Computed values

IrCoAl2, (110) film, thickness ≈ 8 Å, Ge substituted for the outermost Al by DFT-PBEsol => avg. NN distance r_NN 2.499 Å, out-of-plane distance between the outermost atoms 6.537 Å, shortest interatomic distance between a substituted site and the remainder of the film 2.525 Å